Formula; Symmetry; System; Functional; Remark; Net spin moment of the cell [μB]; Largest spin moment on one atom [μB]
HZn2BO4; P2_1; Si on the B site, 12.5% Si doping; r2SCAN+D4; -; 1; 0.110
CaAsSe3; P1; Si substituting for As (site 1 of 2), 1 in 6; PBEsol; -; 1; 0.199
FeLa2LiO6; R-3; Pb on the Fe site, on 1 of 4 sublattice sites; WC; not the ground state; 10; 2.293
wurtz-stannite CdAg2GeS4; -; W on the Ag site, on 1 of 8 sublattice sites; r2SCAN+rVV10; -; 1; 0.555